Calculated properties

PBEsol run on Pb5C2Ge3 (Cm) finished: enthalpy of formation = 0.8 eV atom⁻¹
PBEsol run on HfRh (Pm-3m) finished: crystallographic density Dx = 13.93 g/cm³, mean distance to the closest neighbouring atom = 2.793 Å, unit-cell parameter a = 3.225 Å, average nearest-neighbor distance at the 8-coordinate Hf site = 2.793 Å; vs measured: a = 3.227 Å (CsCl type, X-ray diffraction)
PBEsol run on Mo2W3C5 (Amm2) finished: K0 = 394 GPa
PBEsol run on Au3AgCu2 (P4/mmm) finished: ρ0λ along c = 10.14 10⁻¹⁶ Ω m²
EAM (force field) run on ZrAuCuAl (F-43m), on the lattice of ZrNiCuAl finished: min. optical phonon freq. at Γ (imag. as negative) = 147.6 1/cm
PBEsol run on Y6CoO12 (R-3) finished: shear modulus (VRH average) = 54.06 GPa, polycrystalline Young's modulus (Hill) = 145.1 GPa, elastic constant C11 = 229.7 GPa, elastic constant C12 = 141.8 GPa, elastic constant C13 = 97.89 GPa, elastic constant C33 = 246.7 GPa
PBEsol run on K2RbIrH6 (Fm-3m) finished: V/N = 15 Å³ per atom
PBEsol run on AgVGe (P4/nmm) finished: min. optical phonon freq. at Γ (imag. as negative) = 74.21 1/cm
PET-OMat-S (machine-learned potential) run on ZrRh2Ga (I4/mmm) finished: K0 = 179 GPa
r2SCAN run on Hf4BN (Cmmm) finished: V/N = 17 Å³ per atom
BEEF-vdW run on LaPt3Zn2 (P6/mmm) finished: V/N = 19 Å³ per atom
HSE06 run on Na2CdZrO4 (I-4) finished: V/N = 16 Å³ per atom
r2SCAN run on CsK4H5 (C2/m), -1% biaxial strain in the (001) plane finished: εs = 8
HSE06+D3(BJ) run on Pt3TeS2Se3 (Cm), -2% [010] uniaxial strain finished: calculated VBM–CBM gap = 0.0 eV
r²SCAN+D3(BJ)-ATM run on BaSrHf2O6 (R3) finished: ε∞ (isotropic average) = 3.741, n_avg (long-wavelength limit, mean over directions) = 1.934, refractive index difference ne − no = -0.078
HSE06 run on MnZrF6 (Fm-3m), constrained to the MnTiF6 lattice finished: mean distance to the closest neighbouring atom = 1.971 Å, average nearest-neighbor distance at the 6-coordinate Zr site = 1.966 Å